Relaxed structures from a DFT study of interstitial O near the interface of amorphous ZrO2 on amorphous SiO2

They can include metastable forms and reference structures, such as a clean host or a free molecule. Learned potentials proposed many of the starting structures, and made any amorphous part.

A periodic cell (O151Si35Zr40), relaxed in r2SCAN:
226
Lattice="11 0 0 0 11 0 0 0 24.5741" pbc="T T T"
O 7.013 3.696 0.133
Zr 8.057 7.354 0.149
Si 7.98 2.377 0.236
Zr 3.303 10.792 0.199
O 1.254 3.261 0.56
O 0.758 8.738 0.552
O 7.008 1.254 0.946
Zr 4.338 7.614 0.889
O 9.305 2.796 1.106
O 1.628 0.307 1.238
Zr 10.631 4.62 1.181
O 6.26 8.009 1.259
O 9.032 8.724 1.424
Zr 10.798 10.42 1.394
O 8.743 5.838 1.504
Zr 7.245 10.074 1.504
O 3.974 0.885 1.876
O 3.374 9.247 1.925
O 8.993 0.143 2.047
Zr 2.229 2.118 2.123
O 0.658 5.881 2.317
O 4.157 3.371 2.526
O 3.469 6.692 2.477
Zr 5.663 1.958 2.72
O 0.177 1.406 2.945
O 7.388 3.013 3.018
O 0.217 9.149 3.026
O 5.834 10.782 2.958
Zr 9.261 1.89 3.183
Zr 7.904 4.991 3.214
Zr 1.685 7.667 3.246
O 9.829 4.127 3.265
O 7.533 9.112 3.349
O 1.544 3.481 3.464
Zr 9.351 8.28 3.455
Zr 3.735 10.445 3.539
Zr 3.996 5.072 3.705
O 5.98 5.485 3.688
O 2.563 1.011 3.978
Zr 0.386 5.005 4.401
O 8.364 6.639 4.373
O 8.208 0.587 4.455
O 10.946 7.125 4.476
O 2.773 8.754 4.544
O 2.216 5.989 4.628
O 5.384 1.683 4.664
Zr 6.708 10.1 4.917
Zr 1.162 1.98 5.109
O 10.031 2.332 5.256
O 4.704 10.189 5.281
O 3.886 3.861 5.358
O 9.277 9.092 5.38
O 7.655 4.393 5.533
O 6.183 8.162 5.55
O 4.49 6.287 5.643
O 0.329 0.14 5.792
Zr 6.559 6.189 5.781
O 1.289 3.89 5.896
O 10.191 5.306 6.125
Zr 9.253 0.304 6.18
Zr 4.165 8.384 6.237
Zr 9.889 7.326 6.324
Zr 4.48 2.178 6.399
O 2.453 1.621 6.723
Zr 9.097 3.61 6.677
Zr 2.799 5.172 6.657
O 7.34 10.605 6.793
O 8.092 6.777 7.143
O 8.419 1.808 7.248
O 0.543 8.058 7.21
Zr 0.889 10.103 7.39
O 2.843 9.718 7.453
O 4.934 0.539 7.62
O 5.969 2.867 7.641
O 3.256 7.016 7.598
O 9.881 10.344 7.932
O 3.481 3.698 7.982
O 5.143 8.768 8.012
O 0.041 3.027 8.111
O 1.271 5.532 8.068
O 5.866 5.76 8.137
Zr 6.813 0.951 8.318
Zr 1.883 2.279 8.684
O 8.782 4.158 8.678
O 1.011 0.448 8.929
Zr 1.727 7.384 8.929
Zr 7.834 6.071 9.055
Zr 4.038 10.367 9.08
Zr 5.155 3.99 9.284
O 9.835 6.494 9.343
Zr 10.918 4.616 9.363
Zr 4.913 7.363 9.422
O 3.484 1.356 9.631
O 8.51 1.174 9.749
O 0.484 8.886 9.702
O 3.227 8.519 9.793
O 6.122 10.477 9.75
O 6.959 7.62 9.904
O 3.745 5.798 10.019
Zr 10.194 10.872 9.956
O 6.11 2.246 10.111
O 1.548 3.64 10.234
O 6.872 4.702 10.318
Zr 8.049 3.01 10.513
O 1.084 6.235 10.613
O 9.073 9.25 10.717
Zr 10.445 7.668 11.016
O 4.145 3.666 11.103
O 9.885 3.811 11.074
Zr 7.086 9.358 11.121
O 10.754 1.35 11.367
O 5.142 8.31 11.425
O 3.914 10.595 11.404
Zr 2.617 4.96 11.512
Zr 4.268 1.691 11.568
O 0.266 0.015 11.694
O 8.965 6.627 12.047
Si 4.197 9.296 12.316
O 7.529 10.895 12.301
O 2.586 2.051 12.574
O 8.204 2.408 12.588
O 0.411 7.752 12.726
Zr 10.303 2.797 12.814
O 5.683 1.684 12.975
O 7.26 8.196 13.147
Si 7.195 1.197 13.163
O 3.403 5.834 13.178
O 2.964 8.67 13.156
O 0.774 4.243 13.348
Si 8.408 7.065 13.469
O 5.248 9.764 13.514
Si 1.936 1.48 13.936
O 0.334 1.649 14.012
O 2.32 10.941 14.125
O 7.744 5.861 14.336
Si 0.077 7.67 14.282
Si 6.149 8.67 14.287
O 9.467 7.841 14.432
Si 4.269 6.045 14.515
O 5.319 7.315 14.537
Si 2.378 9.4 14.495
O 9.615 4.099 14.593
O 7.578 0.932 14.717
O 5.052 4.636 14.778
Si 0.231 4.672 14.823
O 0.405 6.247 14.991
O 0.957 8.815 14.994
O 2.645 2.309 15.132
Si 8.326 4.793 15.399
O 7.024 9.399 15.444
O 3.396 9.237 15.75
O 3.437 6.306 15.906
Si 7.65 10.856 15.914
O 7.16 3.827 15.972
Si 5.529 3.926 16.155
O 0.627 3.963 16.201
O 4.876 2.469 16.44
O 9.166 10.892 16.507
Si 3.32 2.023 16.562
O 9.083 5.495 16.626
O 3.052 0.502 16.995
O 0.247 1.452 17.107
O 6.742 0.314 17.164
Si 3.327 9.94 17.203
Si 0.866 2.938 17.433
O 5.004 4.842 17.402
Si 4.17 6.247 17.359
O 2.469 2.888 17.647
O 5.314 7.375 17.582
Si 9.957 0.657 17.708
O 4.712 9.864 17.962
Si 8.906 5.741 18.212
O 2.314 9.121 18.16
O 7.594 6.58 18.443
Si 6.134 10.423 18.353
O 9.092 1.81 18.491
O 3.078 6.548 18.516
O 10.18 6.561 18.731
O 7.004 9.089 18.675
O 0.143 3.434 18.798
Si 6.414 7.579 18.755
O 10.327 10.572 18.85
O 8.692 4.346 18.982
Si 2.564 7.928 19.239
Si 9.641 3.098 19.329
O 5.974 0.322 19.661
O 1.186 7.631 19.957
Si 10.654 7.235 20.115
O 5.86 7.2 20.229
O 3.597 8.411 20.407
Si 9.835 10.196 20.354
O 9.829 8.585 20.476
O 8.354 10.746 20.674
Si 6.958 0.514 20.909
O 9.608 2.873 20.938
O 7.144 2.099 21.066
O 10.484 6.146 21.308
Si 4.683 7.571 21.279
O 10.836 10.914 21.402
Si 8.298 2.859 21.896
O 3.93 6.259 21.854
O 6.228 10.939 22.223
O 7.764 4.335 22.266
O 5.373 8.46 22.469
O 0.949 1.882 22.809
O 1.03 7.506 22.827
Si 0.376 0.349 22.855
O 2.56 4.117 22.94
O 5.164 4.221 22.916
Si 10.674 6.565 22.868
Si 3.836 5.15 23.053
O 1.665 10.289 23.14
Si 6.112 9.698 23.224
O 8.501 2.048 23.293
O 9.42 7.436 23.33
Si 6.643 4.629 23.415
Si 1.977 2.796 23.693
O 6.716 6.163 23.83
Si 1.558 8.699 23.752
O 10.787 5.328 23.913
O 3.155 8.653 24.047
O 7.505 9.335 23.962
O 10.393 0.065 24.077
O 3.141 1.778 24.189
O 3.85 5.952 24.448
O 5.266 10.192 24.541

A periodic cell (O151Si35Zr40), relaxed in r2SCAN:
226
Lattice="11 0 0 0 11 0 0 0 24.5741" pbc="T T T"
O 7.011 3.711 0.081
Zr 8.037 7.373 0.117
Si 7.978 2.396 0.196
Zr 3.277 10.795 0.222
O 0.74 8.73 0.522
O 1.205 3.283 0.556
O 7.016 1.279 0.938
Zr 4.317 7.612 0.902
O 9.293 2.822 1.079
Zr 10.606 4.658 1.172
O 6.237 8.017 1.23
O 1.593 0.311 1.266
Zr 10.773 10.395 1.338
O 9.024 8.747 1.402
O 8.713 5.881 1.506
Zr 7.243 10.105 1.496
O 3.96 0.902 1.882
O 3.362 9.269 1.929
O 9.009 0.166 2.033
Zr 2.221 2.15 2.108
O 0.641 5.917 2.313
O 4.158 3.386 2.525
O 3.445 6.712 2.502
Zr 5.66 1.978 2.726
O 0.191 1.522 2.976
O 7.379 3.043 3.007
O 0.198 9.165 3.005
O 5.826 10.812 2.96
Zr 9.256 1.928 3.16
Zr 7.871 5.025 3.211
O 9.813 4.164 3.252
Zr 1.662 7.693 3.257
O 7.513 9.126 3.323
Zr 9.332 8.294 3.435
O 1.596 3.555 3.461
Zr 3.719 10.477 3.542
Zr 3.958 5.076 3.713
O 5.947 5.499 3.68
O 2.562 1.051 3.978
O 8.193 0.618 4.43
Zr 0.366 5.042 4.397
O 8.339 6.662 4.385
O 10.918 7.153 4.466
O 2.737 8.8 4.554
O 5.382 1.72 4.677
O 2.193 6.024 4.657
Zr 6.701 10.113 4.907
Zr 1.136 2.028 5.069
O 10.001 2.374 5.253
O 9.233 9.117 5.349
O 4.698 10.212 5.277
O 3.866 3.879 5.387
O 7.612 4.414 5.522
O 6.167 8.181 5.534
O 0.298 0.181 5.717
O 4.477 6.298 5.653
Zr 6.54 6.211 5.794
O 1.257 3.912 5.903
O 10.17 5.34 6.114
Zr 9.224 0.364 6.158
Zr 4.146 8.4 6.224
Zr 9.838 7.359 6.315
Zr 4.481 2.197 6.415
O 2.429 1.636 6.72
Zr 9.052 3.659 6.673
Zr 2.781 5.181 6.671
O 7.308 10.667 6.782
O 8.065 6.797 7.165
O 0.532 8.063 7.164
O 8.43 1.839 7.28
Zr 0.895 10.12 7.274
O 2.831 9.722 7.435
O 3.236 7.025 7.595
O 4.894 0.577 7.651
O 5.961 2.888 7.683
O 9.872 10.298 7.846
O 3.454 3.699 8.028
O 5.124 8.79 7.984
O 1.276 5.515 8.11
O 0.059 3.046 8.185
O 5.857 5.767 8.17
Zr 6.8 0.98 8.347
Zr 1.869 2.268 8.638
O 8.826 4.249 8.622
O 0.983 0.441 8.819
Zr 1.689 7.419 8.894
Zr 7.826 6.067 9.096
Zr 4.01 10.383 9.093
Zr 5.147 4.004 9.349
O 9.839 6.534 9.348
Zr 10.865 4.658 9.377
Zr 4.915 7.399 9.402
O 3.393 1.346 9.673
O 0.43 8.877 9.675
O 6.076 10.473 9.734
O 8.451 1.132 9.783
O 3.196 8.53 9.775
O 6.927 7.636 9.905
Zr 10.163 10.759 9.858
O 3.8 5.813 10.04
O 6.002 2.226 10.185
O 6.888 4.655 10.324
O 1.42 3.613 10.508
O 1.099 6.271 10.597
Zr 7.999 2.918 10.72
O 9.039 9.241 10.738
Zr 10.442 7.672 11.047
O 9.852 3.787 11.081
Zr 7.053 9.381 11.135
O 4.053 3.689 11.18
O 10.728 1.128 11.295
O 5.106 8.332 11.431
O 3.896 10.61 11.44
O 0.362 10.838 11.531
Zr 4.205 1.702 11.589
Zr 2.682 5.147 11.585
O 8.904 6.627 11.95
Zr 0.279 2.864 12.216
O 7.374 10.895 12.348
Si 4.175 9.305 12.35
O 2.366 1.997 12.543
O 7.914 2.443 12.611
O 0.415 7.593 12.755
O 5.484 1.591 13.079
O 7.239 8.188 13.12
O 2.897 8.698 13.136
Si 7.05 1.204 13.227
O 3.517 5.935 13.222
O 1.002 4.435 13.365
Si 8.356 7.006 13.398
O 5.199 9.724 13.579
Si 1.867 1.458 14.023
O 0.315 1.862 13.963
O 7.679 5.791 14.218
O 2.155 10.913 14.179
Si 0.043 7.578 14.312
Si 6.178 8.669 14.306
O 9.429 7.736 14.379
Si 2.289 9.364 14.497
O 9.673 4.223 14.637
Si 4.351 6.051 14.595
O 5.395 7.31 14.631
O 7.469 0.937 14.766
O 5.074 4.609 14.813
Si 0.256 4.655 14.829
O 0.865 8.79 14.98
O 2.752 2.238 15.114
O 0.432 6.231 15.108
Si 8.343 4.838 15.356
O 7.077 9.39 15.441
O 3.319 9.187 15.73
Si 7.68 10.85 15.92
O 7.224 3.817 15.955
O 3.536 6.298 15.995
O 0.708 3.903 16.18
Si 5.605 3.88 16.167
O 4.975 2.406 16.419
O 9.226 10.888 16.432
Si 3.424 1.972 16.557
O 8.87 5.734 16.596
O 3.181 0.457 17.015
O 0.343 1.386 17.072
O 6.834 0.251 17.233
Si 3.377 9.881 17.184
Si 0.95 2.879 17.407
O 5.046 4.735 17.446
Si 4.299 6.187 17.432
O 2.555 2.836 17.623
O 5.548 7.201 17.638
Si 10.028 0.609 17.65
O 4.815 9.693 17.827
Si 8.958 5.749 18.201
O 2.371 9.122 18.194
Si 6.174 10.318 18.352
O 9.173 1.745 18.456
O 3.233 6.575 18.587
O 10.311 6.488 18.669
O 7.071 9.025 18.739
O 0.246 3.338 18.796
O 8.804 4.266 18.792
O 10.367 10.509 18.792
O 7.77 6.549 18.869
Si 6.52 7.508 18.892
Si 9.716 3.045 19.269
Si 2.627 7.932 19.273
O 5.93 0.204 19.665
O 1.246 7.579 19.957
Si 10.706 7.194 20.066
O 5.835 7.204 20.323
Si 9.86 10.159 20.297
O 9.878 8.549 20.416
O 3.602 8.468 20.47
O 8.373 10.708 20.621
Si 6.968 0.463 20.863
O 9.606 2.879 20.885
O 7.159 2.05 20.987
O 10.488 6.135 21.284
Si 4.658 7.601 21.347
O 10.848 10.896 21.357
Si 8.286 2.841 21.828
O 3.874 6.301 21.908
O 7.723 4.31 22.184
O 6.261 10.939 22.212
O 5.352 8.477 22.541
Si 0.373 0.346 22.812
O 0.943 1.882 22.79
Si 10.653 6.586 22.836
O 1.018 7.519 22.798
O 5.142 4.238 22.889
O 2.537 4.127 22.955
Si 3.814 5.157 23.073
O 1.667 10.297 23.129
O 8.491 2.059 23.25
Si 6.101 9.734 23.243
O 9.402 7.469 23.293
Si 6.636 4.632 23.355
Si 1.94 2.809 23.698
Si 1.552 8.701 23.728
O 6.74 6.166 23.769
O 10.754 5.366 23.906
O 10.382 0.06 24.029
O 7.495 9.371 23.982
O 3.142 8.654 24.058
O 3.093 1.805 24.248
O 3.856 5.932 24.486
O 5.253 10.261 24.543

A periodic cell (O151Si35Zr40), relaxed in r2SCAN:
226
Lattice="11 0 0 0 11 0 0 0 24.5741" pbc="T T T"
O 7.036 3.714 0.083
Zr 8.059 7.365 0.123
Si 7.997 2.395 0.197
Zr 3.288 10.79 0.228
O 0.766 8.734 0.523
O 1.228 3.283 0.551
O 7.031 1.274 0.93
Zr 4.342 7.615 0.91
O 9.309 2.821 1.087
Zr 10.625 4.652 1.179
O 6.262 7.996 1.248
O 1.609 0.316 1.267
Zr 10.789 10.396 1.329
O 9.047 8.745 1.406
O 8.73 5.862 1.492
Zr 7.26 10.097 1.494
O 3.978 0.896 1.881
O 9.026 0.164 2.03
O 3.354 9.26 1.953
Zr 2.244 2.162 2.102
O 0.634 5.949 2.314
O 4.174 3.385 2.516
O 3.462 6.716 2.504
Zr 5.673 1.974 2.718
O 0.207 1.554 2.963
O 7.391 3.04 3.006
O 0.218 9.186 3.003
O 5.845 10.805 2.953
Zr 9.264 1.928 3.156
Zr 7.879 5.026 3.202
O 9.825 4.171 3.255
Zr 1.693 7.721 3.252
O 7.535 9.118 3.32
O 1.615 3.589 3.434
Zr 9.363 8.307 3.442
Zr 3.731 10.486 3.549
Zr 3.96 5.075 3.711
O 5.952 5.504 3.675
O 2.575 1.068 3.977
O 8.203 0.605 4.421
Zr 0.374 5.086 4.377
O 8.362 6.668 4.367
O 10.948 7.195 4.491
O 2.718 8.821 4.585
O 5.357 1.709 4.661
O 2.212 6.043 4.65
Zr 6.721 10.097 4.897
Zr 1.122 2.055 5.036
O 9.995 2.37 5.24
O 4.722 10.176 5.259
O 3.819 3.873 5.368
O 9.242 9.125 5.367
O 7.628 4.427 5.491
O 6.192 8.168 5.534
O 0.275 0.192 5.62
O 4.504 6.265 5.692
Zr 6.56 6.21 5.779
O 1.225 3.934 5.879
O 10.173 5.372 6.09
Zr 9.22 0.382 6.158
Zr 4.169 8.371 6.241
Zr 9.834 7.368 6.334
Zr 4.403 2.197 6.374
Zr 9.072 3.683 6.642
O 2.383 1.623 6.694
Zr 2.748 5.173 6.687
O 7.326 10.642 6.78
Zr 0.964 10.123 7.125
O 8.313 1.889 7.165
O 8.064 6.789 7.178
O 0.495 8.093 7.252
O 2.88 9.692 7.376
O 4.857 0.545 7.572
O 5.867 2.904 7.646
O 3.167 7.024 7.571
O 9.959 10.361 7.847
O 3.399 3.687 8.032
O 5.129 8.743 8.019
O 0.054 2.991 8.145
O 1.232 5.517 8.113
Zr 6.704 1.022 8.24
O 5.85 5.769 8.252
O 8.836 4.274 8.569
O 1.165 0.286 8.744
Zr 1.85 2.207 8.675
Zr 1.68 7.401 8.935
Zr 7.82 6.057 9.124
Zr 3.988 10.363 9.07
O 8.621 1.308 9.398
Zr 5.126 4.013 9.354
Zr 10.851 4.606 9.36
O 9.838 6.501 9.39
Zr 4.946 7.402 9.498
O 3.458 1.342 9.646
O 6.087 10.526 9.7
O 3.197 8.524 9.778
O 0.464 8.883 9.856
Zr 10.301 10.657 9.863
O 6.994 7.669 9.954
O 6.049 2.209 10.14
O 3.793 5.815 10.07
O 1.433 3.549 10.434
O 6.904 4.631 10.366
O 1.098 6.211 10.622
O 8.432 0.64 10.708
Zr 7.954 2.883 10.813
O 9.152 9.195 10.889
O 0.157 0.97 11.03
O 9.839 3.67 11.036
Zr 10.428 7.561 11.129
Zr 7.148 9.508 11.119
O 4.057 3.66 11.169
O 5.166 8.397 11.438
O 3.866 10.595 11.443
Zr 4.207 1.671 11.588
Zr 2.632 5.073 11.625
Zr 0.285 2.611 12.055
O 8.931 6.547 12.081
Si 4.192 9.311 12.373
O 2.409 1.931 12.549
O 7.291 10.804 12.6
O 7.809 2.446 12.712
O 0.448 7.637 12.791
O 5.416 1.569 13.126
O 2.922 8.663 13.147
O 1.008 4.33 13.208
O 3.516 5.904 13.206
O 7.257 8.182 13.17
Si 6.975 1.196 13.351
Si 8.366 7.014 13.501
O 5.16 9.722 13.635
O 0.308 1.802 13.901
Si 1.861 1.406 14.016
O 2.05 10.839 14.151
Si 0.077 7.526 14.345
Si 6.17 8.674 14.326
O 7.691 5.831 14.368
O 9.471 7.748 14.449
O 9.638 4.14 14.489
Si 2.318 9.314 14.521
Si 4.344 6.041 14.584
O 5.377 7.307 14.639
Si 0.236 4.538 14.662
O 5.073 4.601 14.812
O 7.374 0.998 14.902
O 0.436 6.104 14.989
O 2.755 2.167 15.103
O 0.954 8.66 15.075
Si 8.39 4.747 15.355
O 7.035 9.406 15.491
O 3.378 9.24 15.737
O 0.68 3.798 16.028
O 7.217 3.797 15.978
O 3.476 6.276 15.955
Si 7.645 10.855 15.991
Si 5.597 3.886 16.175
O 9.211 10.894 16.44
O 4.941 2.423 16.455
Si 3.39 1.975 16.574
O 9.112 5.463 16.611
O 3.099 0.477 17.065
O 0.319 1.377 17.092
Si 3.364 9.905 17.205
Si 0.9 2.895 17.342
O 6.876 0.248 17.35
O 5.044 4.783 17.431
Si 4.19 6.175 17.415
O 2.505 2.883 17.588
Si 9.994 0.625 17.665
O 5.314 7.308 17.687
O 4.785 9.804 17.882
Si 8.942 5.71 18.187
O 2.367 9.072 18.164
O 9.148 1.789 18.448
Si 6.154 10.338 18.445
O 7.628 6.536 18.468
O 3.072 6.468 18.553
O 0.175 3.431 18.696
O 10.211 6.545 18.716
Si 6.433 7.486 18.841
O 6.993 9.005 18.824
O 10.312 10.528 18.817
O 8.732 4.322 18.974
Si 2.592 7.876 19.243
Si 9.693 3.079 19.276
O 5.909 0.221 19.759
O 1.207 7.628 19.971
Si 10.671 7.224 20.099
O 5.892 7.073 20.315
Si 9.839 10.179 20.329
O 3.652 8.375 20.383
O 9.842 8.571 20.47
O 8.361 10.733 20.678
Si 6.965 0.501 20.931
O 9.655 2.847 20.893
O 7.177 2.087 21.015
O 10.489 6.144 21.303
Si 4.705 7.553 21.306
O 10.864 10.906 21.359
Si 8.335 2.852 21.84
O 3.901 6.295 21.924
O 7.788 4.326 22.204
O 6.275 0.001 22.298
O 5.383 8.505 22.456
Si 0.398 0.347 22.81
O 0.977 1.88 22.788
O 1.052 7.5 22.81
O 5.183 4.235 22.883
Si 10.681 6.58 22.854
O 2.576 4.123 22.964
Si 3.855 5.151 23.084
O 1.688 10.29 23.127
Si 6.11 9.726 23.243
O 8.529 2.062 23.259
O 9.444 7.474 23.325
Si 6.675 4.637 23.353
Si 1.969 2.806 23.698
Si 1.578 8.694 23.729
O 6.761 6.175 23.756
O 10.779 5.351 23.912
O 10.404 0.063 24.025
O 7.503 9.351 23.98
O 3.167 8.647 24.061
O 3.119 1.799 24.252
O 3.902 5.924 24.499
O 5.257 10.198 24.565

A periodic cell (O151Si35Zr40), relaxed in r2SCAN:
226
Lattice="11 0 0 0 11 0 0 0 24.5741" pbc="T T T"
O 7.048 3.701 0.113
Zr 8.063 7.361 0.136
Si 8.009 2.381 0.218
Zr 3.31 10.784 0.226
O 0.778 8.726 0.54
O 1.253 3.283 0.561
O 7.041 1.258 0.936
Zr 4.343 7.598 0.906
O 9.324 2.802 1.104
Zr 10.631 4.638 1.18
O 6.262 8.007 1.246
O 1.624 0.307 1.265
O 9.046 8.73 1.414
Zr 10.805 10.396 1.363
O 8.736 5.849 1.5
Zr 7.259 10.085 1.497
O 3.983 0.884 1.891
O 3.383 9.252 1.935
O 9.024 0.143 2.04
Zr 2.243 2.137 2.119
O 0.643 5.911 2.322
O 4.169 3.367 2.529
O 3.461 6.688 2.493
Zr 5.673 1.958 2.74
O 0.2 1.483 2.973
O 7.393 3.023 3.015
O 0.22 9.155 3.018
O 5.843 10.785 2.961
Zr 9.266 1.905 3.166
Zr 7.89 5.007 3.213
O 9.827 4.144 3.262
Zr 1.687 7.68 3.257
O 7.532 9.102 3.328
Zr 9.355 8.284 3.448
O 1.593 3.537 3.458
Zr 3.737 10.459 3.551
Zr 3.963 5.054 3.722
O 5.959 5.473 3.7
O 2.575 1.034 3.988
O 8.187 0.596 4.425
Zr 0.372 5.034 4.397
O 8.364 6.644 4.369
O 10.942 7.152 4.491
O 2.201 6.008 4.648
O 2.758 8.774 4.56
O 5.36 1.692 4.675
Zr 6.714 10.075 4.909
Zr 1.146 2.005 5.082
O 10.005 2.342 5.252
O 4.714 10.177 5.281
O 3.846 3.854 5.38
O 9.242 9.105 5.372
O 7.644 4.399 5.529
O 6.173 8.145 5.543
O 0.296 0.155 5.716
O 4.469 6.274 5.665
Zr 6.533 6.173 5.791
O 1.247 3.901 5.897
O 10.173 5.331 6.119
Zr 9.224 0.349 6.15
Zr 4.158 8.371 6.244
Zr 9.856 7.342 6.324
Zr 4.434 2.162 6.412
O 2.398 1.599 6.733
Zr 9.09 3.628 6.67
Zr 2.76 5.169 6.681
O 7.33 10.613 6.784
O 8.066 6.781 7.144
O 8.368 1.836 7.225
O 0.491 8.113 7.231
Zr 0.908 10.155 7.309
O 2.833 9.692 7.443
O 4.903 0.515 7.616
O 3.213 7.015 7.605
O 5.91 2.861 7.654
O 9.891 10.423 7.9
O 3.424 3.684 8.003
O 5.125 8.745 8.022
O 0.018 3.023 8.134
O 1.231 5.553 8.088
O 5.839 5.757 8.145
Zr 6.781 0.951 8.307
Zr 1.85 2.273 8.718
O 8.758 4.172 8.654
O 1.047 0.402 8.904
Zr 1.677 7.418 8.918
Zr 7.812 6.061 9.053
Zr 4.015 10.346 9.084
Zr 5.105 3.991 9.317
O 9.813 6.514 9.346
Zr 10.873 4.62 9.39
Zr 4.892 7.342 9.446
O 3.467 1.329 9.634
O 8.468 1.14 9.716
O 3.202 8.498 9.801
O 0.456 8.946 9.756
O 6.09 10.469 9.762
O 6.957 7.618 9.914
Zr 10.189 10.87 9.894
O 3.759 5.76 10.043
O 6.056 2.235 10.121
O 1.494 3.636 10.269
O 6.84 4.688 10.314
Zr 8.023 2.997 10.509
O 1.072 6.267 10.638
O 9.095 9.304 10.773
Zr 10.426 7.678 11.04
O 4.069 3.626 11.14
O 9.797 3.854 11.057
Zr 7.077 9.352 11.129
O 10.825 1.213 11.208
O 5.135 8.287 11.441
O 3.891 10.559 11.43
Zr 4.305 1.655 11.544
Zr 2.562 4.951 11.557
O 8.989 6.637 12.083
Si 4.197 9.266 12.345
O 7.494 10.853 12.333
O 8.23 2.34 12.511
O 2.559 1.867 12.559
Zr 10.429 2.533 12.578
O 0.371 7.937 12.739
O 5.702 1.689 12.957
Si 7.215 1.189 13.164
O 0.863 4.125 13.194
O 3.417 5.803 13.198
O 7.273 8.177 13.17
O 2.982 8.626 13.205
Si 8.42 7.048 13.511
O 5.246 9.742 13.535
O 10.334 0.958 13.921
Si 2.062 1.383 13.986
O 2.095 10.817 14.17
O 0.461 1.815 14.299
Si 0.08 7.628 14.283
Si 6.16 8.653 14.305
O 7.767 5.828 14.353
O 9.646 4.041 14.499
Si 4.294 6.012 14.53
O 5.335 7.291 14.548
O 9.479 7.802 14.494
Si 2.38 9.298 14.563
O 7.522 0.931 14.731
Si 0.252 4.555 14.652
O 5.076 4.604 14.802
O 0.428 6.136 14.774
O 2.852 2.199 15.107
O 1.027 8.626 15.122
Si 8.405 4.73 15.36
O 7.03 9.388 15.461
O 3.452 9.277 15.776
O 3.458 6.286 15.918
Si 7.647 10.857 15.918
O 7.218 3.797 15.963
O 0.707 3.923 16.064
Si 5.597 3.92 16.18
O 4.945 2.473 16.534
O 9.157 10.888 16.522
Si 3.398 2.01 16.616
O 9.171 5.414 16.602
O 3.083 0.507 17.077
O 0.262 1.456 17.087
O 6.735 0.304 17.171
Si 3.359 9.938 17.252
Si 0.873 2.958 17.352
O 5.079 4.862 17.413
Si 4.201 6.238 17.366
O 2.477 2.912 17.601
O 5.307 7.402 17.588
Si 9.969 0.667 17.693
O 4.726 9.862 18.035
Si 8.927 5.732 18.167
O 2.334 9.086 18.164
O 7.607 6.585 18.324
Si 6.163 10.419 18.377
O 9.11 1.825 18.477
O 3.103 6.508 18.525
O 0.133 3.494 18.695
O 10.18 6.568 18.718
Si 6.443 7.574 18.731
O 7.037 9.085 18.685
O 10.358 10.592 18.84
O 8.684 4.366 18.987
Si 2.589 7.89 19.241
Si 9.659 3.126 19.292
O 6.022 0.328 19.68
O 1.21 7.592 19.955
Si 10.668 7.23 20.101
O 5.911 7.177 20.214
Si 9.879 10.205 20.343
O 3.63 8.38 20.398
O 9.868 8.595 20.46
O 8.403 10.756 20.689
Si 7.011 0.529 20.919
O 9.663 2.897 20.906
O 7.201 2.113 21.056
O 10.482 6.152 21.303
Si 4.733 7.561 21.265
O 10.897 10.913 21.384
Si 8.359 2.877 21.877
O 3.981 6.257 21.863
O 7.811 4.348 22.249
O 6.277 10.97 22.238
O 5.409 8.483 22.438
Si 0.414 0.349 22.843
O 0.984 1.883 22.81
O 1.048 7.508 22.812
O 2.594 4.115 22.945
O 5.201 4.209 22.902
Si 10.682 6.578 22.859
Si 3.877 5.142 23.054
O 1.702 10.289 23.148
Si 6.128 9.717 23.218
O 8.557 2.068 23.28
O 9.437 7.461 23.326
Si 6.681 4.63 23.391
Si 1.993 2.807 23.706
Si 1.586 8.69 23.743
O 6.743 6.167 23.799
O 10.789 5.346 23.912
O 7.513 9.346 23.97
O 10.416 0.056 24.051
O 3.179 8.636 24.056
O 3.14 1.793 24.247
O 3.892 5.934 24.457
O 5.272 10.211 24.528
